V_O near the m-HfO2(001)/a-SiO2 interface (1.5 Å into the monoclinic HfO2 from interface 1, at a site bonded to 3 Hf) was studied in HISS (remark: one site in one model; one charge is only metastable; the same calculation in HSE06 missed its lab check), where its E(-1/-2) − Ev, m-HfO2 equals 6.81 eV.